DFT results

Crystal  Case  Functional  Bader charge of the reacting Ta atom at the transition state [e]  Bader charge of the reacting Ti atom at the transition state [e]  Bader charge of the reacting N atom at the transition state [e]
clean (110) surface of Ta  reaction Ti(NMe2)4 → Ti(NMe2)3* + NMe2* (dissociative adsorption), in-plane supercell area 1.23 nm²  r2SCAN+rVV10  0.10  1.65  -1.27